DFT results

Within r²SCAN+rVV10, the reaction H2O(g) → OH* + H* (dissociative adsorption; OH goes to the Ga atom and H to the As atom) at two top atoms that face each other across a trough (bare Ga and bare As) on bare GaAs(110) surface (1.35 nm² surface cell) is found to have a Bader charge of the reacting Ga atom at the transition state of 1.01 e, a Bader charge of the reacting As atom at the transition state of -0.56 e, a Bader charge of the reacting O atom at the transition state of -1.20 e and a Bader charge of the reacting H atom at the transition state of 0.15 e.